## Ga3AlPAs3 in P3m1, No. 156
r²SCAN results
remark: without LO-TO splitting
highest-frequency Γ mode without LO–TO splitting: 383 1/cm

## Hf5Zn in P-62m, No. 189
HSE06 results
remark: without LO-TO splitting
highest-frequency Γ mode without LO–TO splitting: 157 1/cm